DFT results

## Ti5Mn4In intermetallic (No. 123)
r2SCAN results
ρ: 6.48 g/cm³
cohesive energy per atom: 4.02 eV atom⁻¹
Fermi-level density of states: 0.61 per eV per atom

## ReSeS (P-1)
r2SCAN+rVV10 results
ρ: 8.35 g/cm³
energy relative to competing phases: 24 meV/atom
cohesive energy per atom: 5.14 eV atom⁻¹